Computed values

[CCSD(T)//ωB97X-D3(BJ)] gaseous AgCl, name: silver monochloride: EA (adiabatic) = 1.55 eV
[r2SCAN-D4//ωB97X-D3(BJ)] gaseous TaO(OH), name: hydroxooxotantalum (remark: not checked against measurements; lacks much of the ion's spin-orbit lowering): EA (adiabatic) = 1.14 eV
[PBE0-D3(BJ)//ωB97X-D3(BJ)] gaseous CrCp, name: (cyclopentadienyl)chromium: EA (adiabatic) = 0.94 eV
[ωB97M-V//ωB97X-D3(BJ)] gaseous Se(tBu)2, name: bis(tert-butyl)selenium (remark: not checked against measurements; the ion is at best metastable): AEA (anion consists of loosely bound fragments) = -0.21 eV
[B2GP-PLYP-D3(BJ)//ωB97X-D3(BJ)] gaseous ZrH3, name: zirconium trihydride (remark: this method's mean absolute error is over its lab check's limit; a ground state's spin is unsure): EA (adiabatic) = 0.63 eV
[r2SCAN-D4//ωB97X-D3(BJ)] gaseous Ge(Me-amd)2, name: bis(N,N'-dimethylacetamidinato)germanium (remark: not checked against measurements; the ion is at best metastable): adiabatic electron affinity (rearranged anion) = -0.66 eV, anion vertical detachment energy (after anion rearrangement) = 0.51 eV
[ωB97M-V//ωB97X-D3(BJ)] gaseous TiCl3(thf), name: trichloro(tetrahydrofuran)titanium (remark: not checked against measurements): EA (adiabatic) = 1.46 eV
[B2GP-PLYP-D3(BJ)//ωB97X-D3(BJ)] gaseous HfO, name: hafnium monoxide (remark: this method's mean absolute error is over its lab check's limit; includes a large, rough spin-orbit shift): EA (adiabatic) = 0.46 eV